Computed values

At the r²SCAN+rVV10 level, the (0001) surface of AlSiNTe$_2$ (P3m1, No. 156) (remark: may be polar) shows a surface energy of 0.20 J/m2.

According to r2SCAN, the (001) surface of Th$_3$Au$_4$Sn$_4$ (I$\bar{4}$2m, No. 121) (remark: may be polar) has a surface energy of 0.94 J/m2.

At the r2SCAN level, the (103) surface of Ac$_3$GeS$_2$ (Immm, No. 71) shows a surface energy of 0.62 J/m2.

At the r2SCAN level, the (110) surface of Y$_2$CrB$_6$ (Pbam, No. 55) shows a surface energy of 2.69 J/m2.

At the r²SCAN+rVV10 level, the (101) surface of CaHgF4 (P4/mmm) shows a surface energy of 0.55 J/m2.

According to r2SCAN, the (001) surface of cesium tungstate (Pnma, No. 62) (another cut) has a surface energy of 0.34 J/m2.

According to PBEsol, the (110) surface of Ba2Sb (I4/mmm) has a surface energy of 0.49 J/m2.

According to r2SCAN, the (0001) surface of TiSn$_2$ (P6$_2$22, No. 180) has a surface energy of 1.13 J/m2.

According to r2SCAN, the (11$\bar{2}$3) surface of BaSi$_4$O$_9$ (P$\bar{6}$c2, No. 188) (remark: perhaps lowered by a distortion) has a surface energy of 1.43 J/m2.

According to r²SCAN+D4, the (11$\bar{2}$0) surface of GeSb$_2$Se$_4$ (R3m, No. 160) has a surface energy of 0.43 J/m2.

At the r²SCAN+rVV10 level, the (211) surface of In2GeS4 (Imma) shows a surface energy of 0.51 J/m2.

At the r2SCAN level, the (111) surface of ordered MgIn$_{0.25}$Ga$_{1.75}$Te$_4$ (P1, No. 1) shows a surface energy of 0.38 J/m2.

According to r2SCAN, the (100) surface of Cr$_3$Mo$_2$O$_{12}$ (Pbcn, No. 60) has a surface energy of 0.49 J/m2.

At the r2SCAN level, the (110) surface of LaAlN$_2$ (I$\bar{4}$2d, No. 122) shows a surface energy of 1.13 J/m2.

According to r2SCAN, the (0001) surface of NaLiO (P6$_3$/mmc, No. 194) (remark: may be polar) has a surface energy of 1.53 J/m2.

According to r2SCAN, the (01$\bar{1}$2) surface of Cu$_3$Zn$_2$Al$_3$ (R$\bar{3}$m, No. 166) has a surface energy of 1.22 J/m2.